Simulation summary

| crystal | space group | case | theory | remark | kL (T = 200 K) [W/(m K)] | kL (T = 400 K) [W/(m K)] | kL (T = 600 K) [W/(m K)] |
|---|---|---|---|---|---|---|---|
| 3C-SiC | F-43m | Ca on C's site, charge +2, Ca relaxed off the site, no free-carrier scattering, 1e20 defects/cm³ | PBEsol (partly with r2SCAN force constants) + T-matrix and Boltzmann transport | the same calculation in r2SCAN missed its lab check on dopants that give free carriers; the defect's scattering is probably a little low; may not be converged in the phonon mesh; from a small supercell, whose images affect the defect strongly | 237 | 133 | 97.2 |